First-principles data

Within DFT (r2SCAN), tetragonal PtInGe (platinum indium germanide) (P4/nmm) is found to have a plasma frequency ω_p of 5.83 eV, an RMS Fermi velocity of 8.81 ×10⁵ m/s, a figure of merit ρ_0λ of 13.3 ×10⁻¹⁶ Ω m², a lowest Drude plasma frequency of 5.32 eV, a largest principal plasma frequency of 6.06 eV and a ρ × λ (best axis) of 12.4 ×10⁻¹⁶ Ω m². tetragonal intermetallic LiPaIr (P4/nmm) was studied in DFT (r2SCAN), where its plasma frequency ω_p equals 4.01 eV, its RMS Fermi velocity equals 5.01 ×10⁵ m/s, its figure of merit ρ_0λ equals 15.8 ×10⁻¹⁶ Ω m², its lowest Drude plasma frequency equals 1.08 eV, its largest principal plasma frequency equals 4.85 eV and its ρ × λ (best axis) equals 10.8 ×10⁻¹⁶ Ω m². Within DFT (r2SCAN), Sr2PdIn3 (P63/mmc) is found to have a plasma frequency ω_p of 3.92 eV, an RMS Fermi velocity of 6.05 ×10⁵ m/s, a figure of merit ρ_0λ of 20.5 ×10⁻¹⁶ Ω m², a lowest Drude plasma frequency of 3.44 eV, a largest principal plasma frequency of 4.14 eV and a ρ × λ (best axis) of 19.0 ×10⁻¹⁶ Ω m². Within DFT (r2SCAN), monoclinic CaYSc2Se4 (calcium yttrium scandium selenide) (P2/m) is found to have a plasma frequency ω_p of 4.26 eV, an RMS Fermi velocity of 5.45 ×10⁵ m/s, a figure of merit ρ_0λ of 15.9 ×10⁻¹⁶ Ω m², a lowest Drude plasma frequency of 4.07 eV, a largest principal plasma frequency of 4.48 eV and a ρ × λ (best axis) of 14.6 ×10⁻¹⁶ Ω m². monoclinic Eu2Zn2P3 (europium zinc phosphide) (C2/m) was studied in DFT (r2SCAN), where its plasma frequency ω_p equals 0.87 eV, its RMS Fermi velocity equals 2.32 ×10⁵ m/s, its figure of merit ρ_0λ equals 163 ×10⁻¹⁶ Ω m², its lowest Drude plasma frequency equals 0.61 eV, its largest principal plasma frequency equals 1.19 eV and its ρ × λ (best axis) equals 93.0 ×10⁻¹⁶ Ω m². Within DFT (r2SCAN), rhombohedral SrHfZr2N4 (strontium hafnium zirconium nitride) (R3m) is found to have a plasma frequency ω_p of 4.62 eV, an RMS Fermi velocity of 6.93 ×10⁵ m/s, a figure of merit ρ_0λ of 16.9 ×10⁻¹⁶ Ω m², a lowest Drude plasma frequency of 3.88 eV, a largest principal plasma frequency of 4.95 eV and a ρ × λ (best axis) of 14.2 ×10⁻¹⁶ Ω m². Within DFT (r2SCAN), tetragonal intermetallic Y3Co2Au (P4/mmm) is found to have a plasma frequency ω_p of 3.55 eV, an RMS Fermi velocity of 4.57 ×10⁵ m/s, a figure of merit ρ_0λ of 19.6 ×10⁻¹⁶ Ω m², a lowest Drude plasma frequency of 2.05 eV, a largest principal plasma frequency of 4.10 eV and a ρ × λ (best axis) of 15.2 ×10⁻¹⁶ Ω m². Y3RuIr2 (P-3m1) was studied in DFT (r2SCAN), where its plasma frequency ω_p equals 5.78 eV, its RMS Fermi velocity equals 8.28 ×10⁵ m/s, its figure of merit ρ_0λ equals 12.7 ×10⁻¹⁶ Ω m², its lowest Drude plasma frequency equals 5.76 eV, its largest principal plasma frequency equals 5.82 eV and its ρ × λ (best axis) equals 12.5 ×10⁻¹⁶ Ω m².